Computed values

TiMo3W2PtCu (Pm) by PET-OMat-S (machine-learned potential) -> bulk modulus 222 GPa
hafnium germanate (HfGeO₄) (I4₁/amd, #141) by MACE-MPA-0 (machine-learned potential) -> bulk modulus 199 GPa [experiment: HfGeO4 (I41/a): bulk modulus = 242 GPa]
BaLuTe₂Cl (P4/mmm, #123) by DFT-PBEsol -> bulk modulus 43 GPa
BeAu₂SiTe₄ (I4̄2m, #121) by MACE-MPA-0 (machine-learned potential) -> bulk modulus 49 GPa
Ag₃InAl₂Se₆ (I2₁2₁2₁, #24) by MACE-MPA-0 (machine-learned potential) -> bulk modulus 47 GPa
Ba₃SrNi₂P₂O₁₂ (P4̄m2, #115) by CHGNet 0.3.0 (machine-learned potential) -> bulk modulus 155 GPa
ZrTiMo₂Si₂ (Pmn2₁, #31) by PET-MAD-S 1.6 (machine-learned potential) -> bulk modulus 159 GPa
CaGa (Pnma, #62) by MACE-MPA-0 (machine-learned potential) -> bulk modulus 36 GPa
Ru4CuGa5 (P4/mmm) by DFT-r2SCAN -> bulk modulus 199 GPa
cadmium metasilicate (CdSiO₃) (R3̄c, #167) by DFT-r2SCAN -> bulk modulus 258 GPa
Zn₂SnGeN₄ (Pmn2₁, #31) by PET-MAD-S 1.6 (machine-learned potential) -> bulk modulus 163 GPa
TaRhGa (Pnma, #62) by DFT-PBEsol -> bulk modulus 183 GPa